Relaxed structures from a DFT study of these cases:
- the reaction Al* + DME(g) → Al(DME)* (DME = 1,2-dimethoxyethane) at a top Al atom (originally bonded to 5 F) on α-AlF3(01-12) at its fivefold site
- the reaction Al(DME)* + 3 F* → Al vacancy + AlF3(DME)(g) (DME = 1,2-dimethoxyethane) at a top Al atom (originally bonded to 5 F) on α-AlF3(01-12) at its fivefold site
- the reaction Al* + 3 F* → Al vacancy + AlF3(g) at a top Al atom (originally bonded to 5 F) on α-AlF3(01-12) at its fivefold site
- the reaction Al* + 3 F* + DME(g) → Al vacancy + AlF3(DME)(g) (DME = 1,2-dimethoxyethane) at a top Al atom (originally bonded to 5 F) on α-AlF3(01-12) at its fivefold site
- the vacancy left by removing a top Al atom (originally bonded to 5 F) and 3 F on α-AlF3(01-12) at its fivefold site
- the etch reaction AlF3(s) + DME(g) → AlF3(DME)(g) (DME = 1,2-dimethoxyethane) of bulk AlF3 (R-3c)
- a top Al atom (originally bonded to 5 F) carrying 1 DME (DME = 1,2-dimethoxyethane) on α-AlF3(01-12) at its fivefold site

They can include metastable forms and reference structures, such as a clean host or a free molecule. Learned potentials proposed many of the starting structures, and made any amorphous part.

A slab (Al48C4F144H10O2), relaxed in r2SCAN+rVV10 with the first 56 atoms held:
208
Lattice="13.872 0 0 0.5614 13.8607 0 0 0 30" pbc="T T F"
F 6.68 0.451 6
F 13.616 0.451 6.001
F 3.353 3.916 6
F 10.285 3.914 6.001
F 6.958 7.379 6.001
F 13.898 7.383 6
F 3.633 10.847 6
F 10.57 10.849 6
F 1.965 0.369 7.363
F 8.901 0.369 7.363
F 3.991 1.794 7.396
F 10.927 1.794 7.397
F 5.574 3.834 7.363
F 12.509 3.834 7.362
F 0.663 5.26 7.395
F 7.6 5.259 7.396
F 2.246 7.3 7.363
F 9.181 7.299 7.362
F 4.272 8.725 7.396
F 11.207 8.725 7.395
F 5.854 10.765 7.363
F 12.791 10.765 7.363
F 0.944 12.19 7.396
F 7.88 12.19 7.396
Al 0.153 0.141 7.579
Al 7.089 0.141 7.579
Al 3.762 3.606 7.579
Al 10.697 3.606 7.58
Al 0.434 7.072 7.579
Al 7.37 7.071 7.579
Al 4.042 10.536 7.579
Al 10.978 10.537 7.579
Al 3.605 0.18 7.966
Al 10.541 0.18 7.967
Al 0.277 3.646 7.966
Al 7.214 3.645 7.967
Al 3.886 7.111 7.966
Al 10.822 7.111 7.965
Al 0.559 10.576 7.966
Al 7.494 10.576 7.966
F 6.93 1.913 8.076
F 13.866 1.913 8.076
F 2.002 3.298 8.083
F 8.938 3.297 8.086
F 3.603 5.378 8.076
F 10.539 5.378 8.075
F 5.611 6.763 8.085
F 12.546 6.763 8.082
F 7.211 8.843 8.075
F 14.147 8.843 8.077
F 2.283 10.227 8.084
F 9.219 10.228 8.083
F 3.883 12.308 8.076
F 10.819 12.308 8.077
F 5.891 13.693 8.084
F 12.827 13.693 8.084
F 4.138 3.341 9.419
F 0.811 6.804 9.421
F 7.749 6.799 9.413
F 4.412 10.27 9.423
F 11.365 10.257 9.41
F 1.105 13.729 9.413
F 11.057 3.359 9.465
F 8.009 13.762 9.473
F 3.316 0.607 9.619
F 10.226 0.618 9.606
F 6.929 4.052 9.622
F 13.846 4.074 9.614
F 3.557 7.539 9.611
F 10.5 7.522 9.613
F 7.172 10.994 9.612
F 14.11 11.003 9.614
F 12.408 0.598 10.839
F 11.515 12.403 10.841
F 0.691 2.018 10.879
F 2.131 4.075 10.881
F 4.265 5.489 10.875
F 11.207 5.473 10.947
F 5.722 7.536 10.856
F 12.666 7.525 10.861
F 0.936 8.949 10.884
F 7.873 8.938 10.854
F 2.401 10.994 10.877
F 9.344 10.985 10.854
F 4.553 12.411 10.882
F 5.471 0.604 10.966
F 7.615 2.01 10.96
F 9.083 4.063 10.975
Al 0.281 0.28 11.121
Al 3.882 3.744 11.134
Al 0.543 7.207 11.132
Al 7.475 7.207 11.123
Al 4.158 10.676 11.139
Al 11.091 10.674 11.113
Al 10.832 3.728 11.228
Al 7.226 0.267 11.255
Al 10.694 0.27 11.314
Al 0.425 3.747 11.349
Al 4.015 7.217 11.342
Al 10.948 7.212 11.339
Al 0.689 10.679 11.344
Al 7.628 10.664 11.346
Al 3.751 0.284 11.358
Al 7.35 3.744 11.362
F 10.452 2.012 11.641
F 3.48 2.05 11.613
F 5.588 3.429 11.599
F 12.567 3.392 11.609
F 7.083 5.518 11.587
F 14.036 5.51 11.62
F 2.259 6.893 11.612
F 9.193 6.898 11.611
F 3.76 8.977 11.612
F 10.707 8.982 11.597
F 5.868 10.341 11.61
F 12.807 10.356 11.612
F 7.384 12.408 11.626
F 14.317 12.443 11.614
F 2.548 13.815 11.6
F 9.532 13.774 11.613
F 10.774 11.167 12.847
F 13.823 0.752 12.861
F 3.585 4.221 12.871
F 7.14 7.666 12.856
F 14.097 7.673 12.872
F 3.83 11.133 12.877
F 7.011 0.65 13.003
F 10.651 4.103 12.998
F 11.36 6.987 13.049
F 8.024 10.321 13.048
F 11.731 13.834 13.026
F 0.81 3.492 13.083
F 7.671 3.548 13.078
F 4.398 6.955 13.065
F 1.071 10.401 13.071
F 4.652 13.852 13.069
F 8.176 12.446 14.288
F 2.119 0.65 14.391
F 9.174 0.679 14.353
F 4.287 2.157 14.384
F 2.375 7.603 14.39
F 9.304 7.626 14.365
F 4.515 9.087 14.444
F 11.496 9.092 14.367
F 5.988 11.034 14.394
F 12.927 11.05 14.398
F 1.225 12.542 14.393
Al 0.397 0.419 14.491
Al 3.982 3.883 14.516
F 12.712 4.143 14.515
F 5.705 4.168 14.524
F 0.941 5.628 14.489
F 7.848 5.642 14.47
Al 0.64 7.365 14.516
Al 7.558 7.367 14.503
Al 4.251 10.829 14.526
Al 11.18 10.814 14.479
F 11.248 2.103 14.556
Al 7.385 0.32 14.803
Al 10.85 0.366 14.785
Al 10.967 3.878 14.77
Al 11.059 7.373 14.847
Al 3.904 0.404 14.899
Al 0.586 3.852 14.923
Al 7.468 3.858 14.903
Al 4.132 7.336 14.902
Al 0.824 10.804 14.897
Al 7.763 10.804 14.879
F 9.25 3.567 14.985
F 10.721 5.618 15.029
F 5.629 0.045 15.052
F 12.634 0.058 15.099
F 0.234 2.046 15.132
F 7.148 2.104 15.056
F 2.367 3.522 15.079
F 3.79 5.54 15.105
F 5.926 7.037 15.095
F 12.88 7.049 15.093
F 0.508 9.009 15.147
F 7.431 8.994 15.116
F 2.61 10.499 15.113
F 9.59 10.472 15.102
F 4.098 12.458 15.149
F 11.078 12.469 15.111
F 7.866 0.01 16.39
H 9.117 1.984 16.368
F 3.545 0.853 16.466
F 7.345 4.22 16.54
F 3.811 7.72 16.492
F 10.799 7.779 16.452
F 7.469 11.125 16.482
F 0.479 11.263 16.472
F 0.416 4.194 16.553
O 10.691 0.695 16.653
O 11.232 3.716 16.726
H 12.4 5.424 16.771
C 9.798 1.725 17.161
H 12.374 12.929 17.253
C 11.739 4.891 17.436
C 11.56 13.536 17.642
C 10.522 2.911 17.707
H 10.896 5.513 17.733
H 10.662 12.944 17.815
H 9.193 1.285 17.952
H 9.765 3.551 18.174
H 12.314 4.542 18.29
H 11.262 2.625 18.458
H 11.323 0.175 18.554

A slab (Al48C4F144H10O2), relaxed in r2SCAN+rVV10 with the first 56 atoms held:
208
Lattice="13.872 0 0 0.5614 13.8607 0 0 0 30" pbc="T T F"
F 6.68 0.451 6
F 13.616 0.451 6.001
F 3.353 3.916 6
F 10.285 3.914 6.001
F 6.958 7.379 6.001
F 13.898 7.383 6
F 3.633 10.847 6
F 10.57 10.849 6
F 1.965 0.369 7.363
F 8.901 0.369 7.363
F 3.991 1.794 7.396
F 10.927 1.794 7.397
F 5.574 3.834 7.363
F 12.509 3.834 7.362
F 0.663 5.26 7.395
F 7.6 5.259 7.396
F 2.246 7.3 7.363
F 9.181 7.299 7.362
F 4.272 8.725 7.396
F 11.207 8.725 7.395
F 5.854 10.765 7.363
F 12.791 10.765 7.363
F 0.944 12.19 7.396
F 7.88 12.19 7.396
Al 0.153 0.141 7.579
Al 7.089 0.141 7.579
Al 3.762 3.606 7.579
Al 10.697 3.606 7.58
Al 0.434 7.072 7.579
Al 7.37 7.071 7.579
Al 4.042 10.536 7.579
Al 10.978 10.537 7.579
Al 3.605 0.18 7.966
Al 10.541 0.18 7.967
Al 0.277 3.646 7.966
Al 7.214 3.645 7.967
Al 3.886 7.111 7.966
Al 10.822 7.111 7.965
Al 0.559 10.576 7.966
Al 7.494 10.576 7.966
F 6.93 1.913 8.076
F 13.866 1.913 8.076
F 2.002 3.298 8.083
F 8.938 3.297 8.086
F 3.603 5.378 8.076
F 10.539 5.378 8.075
F 5.611 6.763 8.085
F 12.546 6.763 8.082
F 7.211 8.843 8.075
F 14.147 8.843 8.077
F 2.283 10.227 8.084
F 9.219 10.228 8.083
F 3.883 12.308 8.076
F 10.819 12.308 8.077
F 5.891 13.693 8.084
F 12.827 13.693 8.084
F 4.146 3.34 9.419
F 0.813 6.795 9.411
F 7.746 6.807 9.422
F 4.425 10.267 9.422
F 11.355 10.265 9.41
F 8.028 13.738 9.418
F 11.05 3.361 9.464
F 1.064 13.756 9.47
F 3.32 0.605 9.618
F 10.254 0.612 9.612
F 13.838 4.047 9.617
F 6.923 4.077 9.619
F 3.563 7.54 9.611
F 10.491 7.518 9.612
F 7.173 11.008 9.611
F 14.113 10.992 9.613
F 12.66 7.524 10.845
F 5.48 0.619 10.9
F 0.682 2.001 10.942
F 7.614 2.027 10.89
F 2.133 4.063 10.861
F 4.272 5.486 10.877
F 5.728 7.536 10.864
F 0.939 8.931 10.858
F 7.877 8.955 10.874
F 2.414 10.983 10.87
F 9.339 11 10.863
F 4.589 12.406 10.874
F 11.503 12.408 10.876
F 12.399 0.585 10.999
F 9.07 4.076 10.968
F 11.193 5.471 10.964
Al 7.218 0.283 11.134
Al 3.876 3.74 11.135
Al 0.542 7.197 11.123
Al 7.477 7.217 11.133
Al 4.162 10.677 11.138
Al 11.096 10.672 11.116
Al 0.298 0.26 11.249
Al 10.823 3.726 11.225
Al 10.676 0.274 11.336
Al 4.013 7.214 11.343
Al 10.948 7.214 11.335
Al 0.699 10.657 11.344
Al 7.624 10.684 11.34
Al 3.762 0.275 11.359
Al 0.421 3.734 11.352
Al 7.346 3.759 11.358
F 3.5 2.042 11.616
F 10.409 2.016 11.623
F 5.595 3.428 11.603
F 12.549 3.398 11.618
F 7.086 5.525 11.617
F 14.027 5.506 11.588
F 2.261 6.887 11.607
F 9.19 6.905 11.617
F 3.773 8.977 11.614
F 10.694 8.982 11.592
F 5.878 10.349 11.617
F 12.804 10.334 11.601
F 7.377 12.446 11.618
F 14.321 12.4 11.628
F 2.596 13.771 11.605
F 9.486 13.786 11.564
F 10.764 11.145 12.849
F 7.024 0.757 12.899
F 3.584 4.221 12.872
F 14.089 7.648 12.86
F 7.148 7.692 12.87
F 3.858 11.147 12.88
F 0.083 0.646 12.984
F 10.575 4.048 13.002
F 11.361 7 13.041
F 1.1 10.315 13.045
F 10.884 0.005 13.1
F 0.846 3.547 13.059
F 7.673 3.512 13.091
F 4.411 6.949 13.063
F 8.003 10.396 13.064
F 4.779 13.857 13.059
F 2.218 0.685 14.326
F 12.933 11.04 14.319
F 1.278 12.443 14.31
F 8.197 12.541 14.341
F 4.325 2.17 14.369
F 12.665 4.127 14.41
F 2.38 7.585 14.379
F 9.304 7.648 14.361
F 4.538 9.095 14.407
F 11.513 9.07 14.413
Al 3.964 3.887 14.523
F 5.709 4.16 14.506
F 0.939 5.62 14.477
F 7.854 5.653 14.489
Al 0.634 7.346 14.508
Al 7.565 7.389 14.515
Al 4.245 10.836 14.535
Al 11.209 10.784 14.469
F 6.006 11.045 14.475
Al 7.31 0.405 14.56
F 11.142 2.062 14.68
Al 0.508 0.336 14.783
Al 10.95 3.876 14.759
Al 11.074 7.351 14.844
Al 10.872 0.295 14.892
Al 3.888 0.425 14.898
F 9.065 0.595 14.868
Al 0.546 3.845 14.894
Al 7.458 3.885 14.917
Al 4.131 7.348 14.891
Al 0.84 10.798 14.863
Al 7.782 10.811 14.888
F 13.141 13.839 14.926
F 0.173 2.109 14.996
F 10.683 5.612 14.966
F 9.583 10.452 15.048
F 5.706 0.048 15.1
F 7.144 2.067 15.121
F 2.358 3.541 15.108
F 9.218 3.548 15.062
F 3.817 5.548 15.115
F 12.87 7.019 15.092
F 5.938 7.06 15.102
F 0.505 8.985 15.107
F 2.633 10.472 15.136
F 4.131 12.478 15.142
F 7.444 9.023 15.163
F 11.057 12.395 15.166
F 0.757 0.1 16.423
F 14.269 11.134 16.442
F 3.734 0.899 16.483
F 0.272 4.217 16.508
F 7.266 4.22 16.55
F 10.756 7.703 16.454
F 3.834 7.758 16.479
F 7.601 11.293 16.476
O 11.236 3.843 16.69
O 10.882 0.412 16.808
H 12.533 2.259 16.777
H 12.649 12.58 16.996
H 9.657 2.026 17.059
H 10.354 5.658 17.157
C 11.707 2.659 17.363
C 10.576 1.639 17.503
C 10.435 4.669 17.591
C 12.357 13.434 17.596
H 9.447 4.226 17.723
H 12.697 0.138 17.828
H 12.114 2.978 18.322
H 10.372 1.371 18.54
H 10.975 4.734 18.533
H 11.815 13.126 18.488

A slab (Al48C4F144H10O2), relaxed in r2SCAN+rVV10 with the first 56 atoms held:
208
Lattice="13.872 0 0 0.5614 13.8607 0 0 0 30" pbc="T T F"
F 6.68 0.451 6
F 13.616 0.451 6.001
F 3.353 3.916 6
F 10.285 3.914 6.001
F 6.958 7.379 6.001
F 13.898 7.383 6
F 3.633 10.847 6
F 10.57 10.849 6
F 1.965 0.369 7.363
F 8.901 0.369 7.363
F 3.991 1.794 7.396
F 10.927 1.794 7.397
F 5.574 3.834 7.363
F 12.509 3.834 7.362
F 0.663 5.26 7.395
F 7.6 5.259 7.396
F 2.246 7.3 7.363
F 9.181 7.299 7.362
F 4.272 8.725 7.396
F 11.207 8.725 7.395
F 5.854 10.765 7.363
F 12.791 10.765 7.363
F 0.944 12.19 7.396
F 7.88 12.19 7.396
Al 0.153 0.141 7.579
Al 7.089 0.141 7.579
Al 3.762 3.606 7.579
Al 10.697 3.606 7.58
Al 0.434 7.072 7.579
Al 7.37 7.071 7.579
Al 4.042 10.536 7.579
Al 10.978 10.537 7.579
Al 3.605 0.18 7.966
Al 10.541 0.18 7.967
Al 0.277 3.646 7.966
Al 7.214 3.645 7.967
Al 3.886 7.111 7.966
Al 10.822 7.111 7.965
Al 0.559 10.576 7.966
Al 7.494 10.576 7.966
F 6.93 1.913 8.076
F 13.866 1.913 8.076
F 2.002 3.298 8.083
F 8.938 3.297 8.086
F 3.603 5.378 8.076
F 10.539 5.378 8.075
F 5.611 6.763 8.085
F 12.546 6.763 8.082
F 7.211 8.843 8.075
F 14.147 8.843 8.077
F 2.283 10.227 8.084
F 9.219 10.228 8.083
F 3.883 12.308 8.076
F 10.819 12.308 8.077
F 5.891 13.693 8.084
F 12.827 13.693 8.084
F 4.126 3.342 9.416
F 0.808 6.802 9.423
F 7.749 6.807 9.413
F 4.416 10.27 9.423
F 11.366 10.254 9.41
F 1.107 13.726 9.412
F 11.053 3.353 9.456
F 8.007 13.764 9.481
F 3.325 0.605 9.622
F 10.235 0.611 9.611
F 6.925 4.065 9.613
F 13.85 4.074 9.614
F 3.554 7.54 9.61
F 10.503 7.521 9.616
F 7.176 10.998 9.614
F 14.113 11.001 9.615
F 12.412 0.591 10.849
F 11.519 12.397 10.85
F 0.701 2.013 10.874
F 2.124 4.077 10.886
F 4.257 5.49 10.876
F 11.205 5.47 10.927
F 5.72 7.542 10.855
F 12.665 7.519 10.872
F 0.936 8.943 10.887
F 7.88 8.947 10.859
F 2.406 10.99 10.88
F 9.349 10.985 10.859
F 4.563 12.411 10.883
F 5.479 0.611 10.985
F 7.611 2.013 10.951
F 9.078 4.061 10.986
Al 0.288 0.276 11.119
Al 3.87 3.743 11.132
Al 0.542 7.2 11.136
Al 7.474 7.216 11.123
Al 4.165 10.676 11.139
Al 11.095 10.667 11.114
Al 10.834 3.724 11.212
Al 7.233 0.274 11.272
Al 10.698 0.265 11.325
Al 7.333 3.75 11.339
Al 4.013 7.217 11.341
Al 10.947 7.202 11.347
Al 0.693 10.674 11.343
Al 3.759 0.283 11.364
Al 0.423 3.739 11.352
Al 7.632 10.672 11.351
F 3.472 2.048 11.616
F 10.452 2.012 11.641
F 5.57 3.429 11.569
F 12.57 3.374 11.585
F 7.074 5.527 11.575
F 14.033 5.502 11.624
F 2.257 6.892 11.615
F 9.19 6.897 11.615
F 3.762 8.978 11.613
F 10.712 8.972 11.604
F 5.874 10.342 11.614
F 12.812 10.35 11.613
F 7.387 12.415 11.637
F 14.324 12.438 11.617
F 2.557 13.806 11.601
F 9.536 13.774 11.616
F 10.783 11.141 12.849
F 13.841 0.753 12.854
F 3.574 4.217 12.876
F 7.144 7.695 12.853
F 14.092 7.661 12.879
F 3.841 11.138 12.878
F 7.05 0.65 13.033
F 7.576 3.535 13.046
F 10.705 4.119 12.972
F 11.711 13.825 13.038
F 0.792 3.48 13.093
F 4.401 6.949 13.064
F 11.341 6.956 13.064
F 1.073 10.391 13.072
F 8.029 10.357 13.061
F 4.677 13.856 13.075
F 2.14 0.652 14.37
F 9.199 0.688 14.445
F 4.277 2.167 14.398
F 7.816 5.652 14.378
F 2.371 7.593 14.385
F 9.308 7.597 14.412
F 4.529 9.086 14.418
F 11.5 9.059 14.384
F 6 11.041 14.422
F 12.931 11.03 14.429
F 1.259 12.525 14.392
F 8.2 12.474 14.379
Al 0.425 0.406 14.476
Al 3.956 3.891 14.526
F 0.933 5.607 14.489
Al 0.637 7.346 14.522
Al 7.554 7.375 14.497
Al 4.264 10.828 14.525
Al 11.184 10.778 14.478
F 11.252 2.054 14.563
F 12.689 4.09 14.553
F 5.674 4.189 14.554
Al 10.939 3.839 14.739
Al 10.874 0.332 14.832
F 9.208 3.57 14.778
Al 3.917 0.407 14.903
Al 7.405 0.359 14.867
Al 0.564 3.839 14.944
Al 7.444 3.887 14.855
Al 4.131 7.342 14.897
Al 11.068 7.331 14.879
Al 0.844 10.785 14.891
Al 7.776 10.812 14.906
F 12.664 0.016 15.042
F 5.644 0.064 15.086
F 7.125 2.142 15.062
F 2.348 3.526 15.107
F 3.766 5.551 15.112
F 10.741 5.573 15.089
F 5.925 7.043 15.101
F 12.884 7.02 15.106
F 0.51 8.995 15.147
F 7.437 9.001 15.118
F 9.595 10.447 15.109
F 2.628 10.48 15.109
F 11.059 12.441 15.086
F 4.104 12.46 15.144
F 0.248 2.02 15.152
H 9.194 2.343 16.382
F 7.902 0.161 16.474
F 3.526 0.848 16.466
F 7.417 4.304 16.484
F 3.814 7.748 16.483
F 10.819 7.743 16.483
F 7.495 11.123 16.514
F 0.521 11.244 16.472
O 10.923 3.464 16.647
F 0.356 4.201 16.568
O 10.955 0.444 16.807
H 12.642 12.548 16.883
C 9.872 2.601 17.181
H 12.267 4.915 17.204
C 11.976 13.115 17.521
C 11.375 4.455 17.614
C 10.395 1.354 17.796
H 10.581 5.184 17.776
H 11.104 12.533 17.82
H 9.297 3.171 17.911
H 9.555 0.843 18.272
H 12.534 13.447 18.396
H 11.188 1.545 18.523
H 11.635 3.938 18.536

A slab (Al48C4F144H10O2), relaxed in r2SCAN+rVV10 with the first 56 atoms held:
208
Lattice="13.872 0 0 0.5614 13.8607 0 0 0 30" pbc="T T F"
F 6.68 0.451 6
F 13.616 0.451 6.001
F 3.353 3.916 6
F 10.285 3.914 6.001
F 6.958 7.379 6.001
F 13.898 7.383 6
F 3.633 10.847 6
F 10.57 10.849 6
F 1.965 0.369 7.363
F 8.901 0.369 7.363
F 3.991 1.794 7.396
F 10.927 1.794 7.397
F 5.574 3.834 7.363
F 12.509 3.834 7.362
F 0.663 5.26 7.395
F 7.6 5.259 7.396
F 2.246 7.3 7.363
F 9.181 7.299 7.362
F 4.272 8.725 7.396
F 11.207 8.725 7.395
F 5.854 10.765 7.363
F 12.791 10.765 7.363
F 0.944 12.19 7.396
F 7.88 12.19 7.396
Al 0.153 0.141 7.579
Al 7.089 0.141 7.579
Al 3.762 3.606 7.579
Al 10.697 3.606 7.58
Al 0.434 7.072 7.579
Al 7.37 7.071 7.579
Al 4.042 10.536 7.579
Al 10.978 10.537 7.579
Al 3.605 0.18 7.966
Al 10.541 0.18 7.967
Al 0.277 3.646 7.966
Al 7.214 3.645 7.967
Al 3.886 7.111 7.966
Al 10.822 7.111 7.965
Al 0.559 10.576 7.966
Al 7.494 10.576 7.966
F 6.93 1.913 8.076
F 13.866 1.913 8.076
F 2.002 3.298 8.083
F 8.938 3.297 8.086
F 3.603 5.378 8.076
F 10.539 5.378 8.075
F 5.611 6.763 8.085
F 12.546 6.763 8.082
F 7.211 8.843 8.075
F 14.147 8.843 8.077
F 2.283 10.227 8.084
F 9.219 10.228 8.083
F 3.883 12.308 8.076
F 10.819 12.308 8.077
F 5.891 13.693 8.084
F 12.827 13.693 8.084
F 4.144 3.337 9.415
F 0.815 6.803 9.42
F 7.748 6.807 9.422
F 4.421 10.269 9.423
F 11.357 10.266 9.418
F 1.095 13.73 9.422
F 8.03 13.733 9.421
F 11.051 3.364 9.473
F 3.289 0.605 9.614
F 10.23 0.595 9.618
F 6.924 4.079 9.616
F 13.84 4.07 9.612
F 3.568 7.54 9.613
F 10.507 7.512 9.619
F 7.178 11.002 9.613
F 14.116 11.002 9.614
F 5.457 0.599 10.871
F 12.396 0.586 10.879
F 0.685 2.008 10.874
F 7.606 2.017 10.874
F 2.134 4.064 10.863
F 4.274 5.486 10.871
F 5.732 7.534 10.87
F 12.672 7.524 10.865
F 0.948 8.946 10.874
F 7.88 8.952 10.876
F 2.41 10.993 10.876
F 9.343 10.997 10.874
F 4.556 12.412 10.879
F 11.494 12.403 10.88
F 9.078 4.069 10.971
F 11.21 5.471 10.965
Al 0.275 0.275 11.136
Al 7.211 0.279 11.135
Al 3.881 3.744 11.127
Al 0.549 7.205 11.134
Al 7.485 7.211 11.136
Al 4.161 10.674 11.138
Al 11.096 10.668 11.132
Al 3.745 0.282 11.346
Al 0.422 3.741 11.343
Al 7.354 3.749 11.348
Al 10.83 3.729 11.25
Al 4.021 7.213 11.347
Al 0.696 10.673 11.347
Al 7.63 10.679 11.348
Al 10.681 0.27 11.355
Al 10.958 7.207 11.355
F 3.495 2.045 11.611
F 10.43 2.013 11.637
F 5.595 3.423 11.59
F 12.565 3.389 11.613
F 7.091 5.516 11.614
F 14.043 5.506 11.61
F 2.268 6.89 11.611
F 9.198 6.899 11.62
F 3.773 8.977 11.616
F 10.705 8.975 11.597
F 12.815 10.348 11.609
F 5.877 10.354 11.613
F 7.378 12.441 11.612
F 14.324 12.436 11.617
F 2.554 13.814 11.615
F 9.485 13.805 11.612
F 6.894 0.745 12.87
F 13.832 0.742 12.875
F 3.578 4.216 12.859
F 7.163 7.691 12.867
F 14.113 7.685 12.868
F 3.854 11.14 12.878
F 10.786 11.12 12.87
F 10.622 4.091 13.014
F 4.143 0.004 13.064
F 0.83 3.467 13.058
F 7.689 3.461 13.062
F 4.408 6.943 13.068
F 11.367 6.999 13.067
F 1.094 10.398 13.065
F 8.014 10.406 13.069
F 11.637 13.832 13.075
F 2.128 0.619 14.401
F 9.046 0.631 14.408
F 4.289 2.143 14.393
F 5.721 4.12 14.403
F 0.955 5.618 14.351
F 7.868 5.63 14.398
F 2.396 7.575 14.43
F 9.323 7.614 14.403
F 4.539 9.077 14.419
F 6.003 11.032 14.435
F 12.946 11.03 14.392
F 1.219 12.535 14.403
F 8.152 12.54 14.406
Al 0.381 0.411 14.515
Al 7.306 0.419 14.515
F 11.221 2.075 14.471
Al 3.991 3.882 14.501
F 12.713 4.077 14.489
Al 0.651 7.347 14.513
Al 7.587 7.364 14.508
F 11.5 9.075 14.458
Al 4.26 10.814 14.526
Al 11.202 10.801 14.515
Al 10.967 3.82 14.813
Al 3.888 0.4 14.899
Al 10.811 0.371 14.91
Al 0.591 3.883 14.885
Al 7.476 3.87 14.872
Al 4.16 7.327 14.911
Al 11.091 7.325 14.896
Al 0.83 10.791 14.901
Al 7.773 10.798 14.912
F 9.217 3.53 15.027
F 10.741 5.577 15.029
F 5.682 0.08 15.096
F 12.636 0.09 15.133
F 0.302 2.06 15.128
F 7.154 2.058 15.135
F 2.38 3.537 15.064
F 3.851 5.525 15.12
F 5.962 7.029 15.092
F 12.906 7.012 15.105
F 0.522 8.993 15.123
F 7.448 9.002 15.137
F 2.632 10.493 15.102
F 9.571 10.48 15.085
F 11.078 12.434 15.124
F 4.135 12.461 15.133
F 10.449 0.685 16.513
F 3.596 0.834 16.479
F 7.186 4.304 16.463
F 0.439 4.354 16.48
F 3.881 7.732 16.5
F 10.788 7.691 16.497
F 0.527 11.213 16.482
F 7.508 11.222 16.499
H 12.709 2.303 16.706
O 11.148 3.64 16.704
H 9.661 5.02 17.028
C 12.109 2.824 17.437
H 8.945 2.577 17.589
C 10.217 4.304 17.624
H 12.735 3.491 18.024
H 11.564 2.121 18.053
C 9.271 3.347 18.302
H 10.827 4.843 18.352
H 8.379 3.911 18.605
H 8.829 0.975 19.332
O 9.892 2.758 19.425
C 9.049 1.794 20.028
H 8.105 2.246 20.355
H 9.578 1.4 20.893
